DFT results

Mn2CoCuGe2 in P-6m2 | MACE-MPA-0 (machine-learned potential) | atomic volume: 13.2 Å³/atom
AlIn2NSb2 in I-4m2, no. 119 | PET-MAD-S 1.6 (machine-learned potential) | VRH shear modulus G: 25.11 GPa | E_VRH: 66.69 GPa | elastic constant C11: 97.45 GPa | elastic constant C12: 44.62 GPa | elastic constant C13: 52.40 GPa | elastic constant C33: 87.54 GPa